First-principles data

Task: estimate the HSE06 result for Ag2InZn (#65).
Answer: formation energy 0.00 eV atom⁻¹

Task: estimate the r²SCAN result for Cu7Si (#225).
Answer: formation energy -0.04 eV atom⁻¹

Q: What does r²SCAN+rVV10 give for MgZn2Hg2Te5 (Imm2) (remark: doubtful: it includes the strain energy of another functional's geometry)?
A: The formation energy is -0.46 eV atom⁻¹.

Q: What does PBEsol give for Cr5Cu (#65)?
A: The formation energy is 0.21 eV atom⁻¹.

Task: estimate the r²SCAN result for chalcopyrite CdGeAs2 (I-42d).
Answer: formation energy -0.16 eV atom⁻¹
As measured, CdGeAs2 (I-42d) has a formation enthalpy of -64.8 kJ/mol.

Task: estimate the PET-OMat-S (machine-learned potential) result for C4GeSi4Ta (#8).
Answer: formation energy 0.12 eV atom⁻¹

Q: What does r²SCAN+D3(BJ)-ATM give for Br3Cs2IRb2 (#65) (remark: doubtful: it includes the strain energy of another functional's geometry)?
A: The formation energy is -2.09 eV atom⁻¹.

Q: What does rVV10 give for BaGaSi (#47) (remark: doubtful: it includes the strain energy of another functional's geometry)?
A: The formation energy is -0.46 eV atom⁻¹.

Q: What does LDA give for Mg2O3Sr (#164)?
A: The formation energy is -2.91 eV atom⁻¹.

Q: What does LDA give for CdMg2S4Zn (#8)?
A: The formation energy is -1.14 eV atom⁻¹.

Task: estimate the PBEsol result for MoNb4Ta2W5 (#139).
Answer: formation energy -0.08 eV atom⁻¹

Q: What does MACE-MPA-0 (machine-learned potential) give for BiInS3 (#62)?
A: The formation energy is -0.46 eV atom⁻¹.